Formula  Symmetry  Case  Theory  Result
tetragonal AsHoO4  I41/amd  free carriers (electrons)  HSE06  S at carrier concentration 1e+18 cm⁻³ and T = 900 K -533 μV/K; S at carrier concentration 1e+19 cm⁻³ and T = 900 K -336 μV/K; S at carrier concentration 1e+20 cm⁻³ and T = 900 K -155 μV/K
half-Heusler HfRhSb  -  free carriers (electrons)  HSE06 + spin-orbit coupling  S at carrier concentration 1e+18 cm⁻³ and T = 900 K -770 μV/K; S at carrier concentration 1e+19 cm⁻³ and T = 900 K -576 μV/K; S at carrier concentration 1e+20 cm⁻³ and T = 900 K -378 μV/K; S at carrier concentration 1e+21 cm⁻³ and T = 900 K -187 μV/K
rhombohedral Sc2Te3  R-3  p-type transport  HSE06 + spin-orbit coupling  S at carrier concentration 1e+18 cm⁻³ and T = 900 K 220 μV/K; S at carrier concentration 1e+19 cm⁻³ and T = 900 K 277 μV/K; S at carrier concentration 1e+20 cm⁻³ and T = 900 K 144 μV/K
tetragonal AlGaS4Sr  P4/nbm  p-type transport  HSE06 + spin-orbit coupling  S at carrier concentration 1e+18 cm⁻³ and T = 900 K 753 μV/K; S at carrier concentration 1e+19 cm⁻³ and T = 900 K 555 μV/K; S at carrier concentration 1e+20 cm⁻³ and T = 900 K 357 μV/K; S at carrier concentration 1e+21 cm⁻³ and T = 900 K 163 μV/K